Simulation summary

polar orthorhombic (Pca21) HfO2, (011) film at -1% biaxial strain; DFT (LDA) (remark: not checked against measurements); mean static permittivity (at fixed strain): 20.5; static permittivity normal to the film (at fixed strain): 21.9; mean optical permittivity: 5.16; static permittivity along the long axis a (at fixed strain): 18.3; static permittivity along b (at fixed strain): 23.0; static permittivity along the polar axis c (at fixed strain): 20.3
tetragonal (P42/nmc) Hf0.5Zr0.5O2 with Sn on 18.8% of the cation sites, stress-free, one quasi-random Hf13Zr13Sn6O64 cell; DFT-r2SCAN (remark: the same calculation in r2SCAN+rVV10 missed its lab check; the tetragonal cell is distorted, and is tetragonal only on average; linear only in small fields; functionals disagree widely); mean static permittivity (at fixed strain): 75.9; lowest principal static permittivity (at fixed strain): 16.8; middle principal static permittivity (at fixed strain): 58.2; highest principal static permittivity (at fixed strain): 152.8
monoclinic (P21/c) HfO2 in which Si takes 12.5% of the metal sites by successively filling neighbouring metal planes normal to the a axis of the polar structure, stress-free, Hf28Si4O64 cell; DFT-r2SCAN; mean static permittivity (at fixed strain): 17.9; lowest principal static permittivity (at fixed strain): 14.5; middle principal static permittivity (at fixed strain): 19.0; highest principal static permittivity (at fixed strain): 20.1
perovskite polymorph of GdScO3, (001) film at +1% biaxial strain, space group P21/m, pseudocubic axes a ≤ b, single domain at 0 K and fixed strain; DFT-PBEsol (remark: not checked against measurements); mean static permittivity: 26.6; static permittivity normal to the film: 23.3; static permittivity along a: 26.3; static permittivity along b: 30.3; static permittivity along c: 23.2
o-ZrO2 (Pca2₁, polar), (011) film at +1% biaxial strain; r²SCAN+rVV10 (remark: not checked against measurements); mean static permittivity (at fixed strain): 26.0; static permittivity normal to the film (at fixed strain): 27.7; mean optical permittivity: 5.06; static permittivity along the long axis a (at fixed strain): 22.1; static permittivity along b (at fixed strain): 27.9; static permittivity along the polar axis c (at fixed strain): 28.1
Gd-doped m-ZrO2 (P21/c), 12.5 cat% Gd, with 3.12% compensating O vacancies, clamped to the polar phase's (001) plane at -2% biaxial strain, in its own lowest orientation, one quasi-random Zr28Gd4O62 cell; DFT-PBEsol (remark: not checked against measurements); mean static permittivity (at fixed strain): 19.5; static permittivity normal to the film (at fixed strain, with its long axis along the film's normal and its twofold axis in the film's plane): 17.2; mean optical permittivity: 5.18; lowest principal static permittivity (at fixed strain): 17.0; middle principal static permittivity (at fixed strain): 20.2; highest principal static permittivity (at fixed strain): 21.4
barium-doped tetragonal Hf0.5Zr0.5O2 (space group P42/nmc) with Ba on 3.12% of its cation sites and compensating vacancies on 1.56% of its O sites, stress-free, one quasi-random Zr16Hf15BaO63 cell; DFT (LDA) (remark: the same calculation in r2SCAN+rVV10 missed its lab check; the tetragonal cell is distorted, and is tetragonal only on average); mean static permittivity (at fixed strain): 30.1; lowest principal static permittivity (at fixed strain): 25.8; middle principal static permittivity (at fixed strain): 31.8; highest principal static permittivity (at fixed strain): 32.5
tetragonal (P42/nmc) HfO2 with In on 6.25% of the cation sites and compensating vacancies on 1.56% of the O sites, clamped to the polar phase's (111) plane at 0% biaxial strain, in its own lowest orientation, one quasi-random Hf30In2O63 cell; DFT-PBEsol (remark: the same calculation in r2SCAN+rVV10 missed its lab check; the tetragonal cell is distorted, and is tetragonal only on average); mean static permittivity (at fixed strain): 30.8; static permittivity normal to the film (at fixed strain, with its fourfold axis at about 55° to the film's normal): 32.3; lowest principal static permittivity (at fixed strain): 20.2; middle principal static permittivity (at fixed strain): 34.0; highest principal static permittivity (at fixed strain): 38.2
ZrO2 in the monoclinic P21/c phase, Ta substituting on 12.5% of cation sites and N on 6.25% of anion sites, stress-free, one quasi-random Zr28Ta4O60N4 cell; r²SCAN+rVV10; mean static permittivity (at fixed strain): 21.0; lowest principal static permittivity (at fixed strain): 16.9; middle principal static permittivity (at fixed strain): 22.8; highest principal static permittivity (at fixed strain): 23.5
aluminum-doped tetragonal HfO2 (space group P42/nmc) with Al on 6.25% of its cation sites and compensating vacancies on 1.56% of its O sites, clamped to the polar phase's (001) plane at +3% biaxial strain, in its own lowest orientation, one quasi-random Hf30Al2O63 cell; DFT (LDA) (remark: the same calculation in r2SCAN+rVV10 missed its lab check; the tetragonal cell is distorted, and is tetragonal only on average); mean static permittivity (at fixed strain): 23.7; static permittivity normal to the film (at fixed strain, with its fourfold axis in the film's plane): 25.5; lowest principal static permittivity (at fixed strain): 17.9; middle principal static permittivity (at fixed strain): 23.5; highest principal static permittivity (at fixed strain): 29.6
anatase-type TiO2, (112) film at -1% biaxial strain, space group C2/c, the ideal anatase cell's axes a ≤ b, single domain at 0 K and fixed strain; r²SCAN+rVV10 with PBEsol's Born charges and ε∞ (remark: this method missed its lab check); mean static permittivity: 45.8; static permittivity normal to the film: 52.4; static permittivity along a: 55.2; static permittivity along b: 55.2; static permittivity along c: 27.2
Ho-doped m-Hf0.5Zr0.5O2 (P21/c), 6.25 cat% Ho, with 1.56% compensating O vacancies, stress-free, one quasi-random Hf15Zr15Ho2O63 cell; r²SCAN+rVV10; mean static permittivity (at fixed strain): 18.1; lowest principal static permittivity (at fixed strain): 15.3; middle principal static permittivity (at fixed strain): 18.7; highest principal static permittivity (at fixed strain): 20.2